Simulation summary

bare Ru(0001) surface relative to amorphous SiO₂ with 4.1 OH nm⁻², initial uptake of tricarbonyl(trimethylenemethane)ruthenium after the inhibitor 3-hexyne (100 Pa; a layer with a one-molecule gap in each cell wherever it stays), precursor at 10 Pa by transition-state theory on r²SCAN+rVV10 (no better than guessing on published processes) (remark: this method missed its lab check on sticking probabilities; first steps on ideal surfaces, not a film's selectivity; one patch of a glass that a learned potential made; the limits are for a further step that takes 1 s or no time; the reference surface relaxed to a lower form; the slab has a lower form; this approach missed its lab check on selectivity; uptake on Ru(0001) is rough) → lower limit of log10 of the uptake rate on Ru(0001) over that on SiO2 (250 °C) -3.7, lower limit of log10 of the uptake rate on Ru(0001) over that on SiO2 (350 °C) -2.9, upper limit of log10 of the uptake rate on Ru(0001) over that on SiO2 (250 °C) -2.2, upper limit of log10 of the uptake rate on Ru(0001) over that on SiO2 (350 °C) 0.3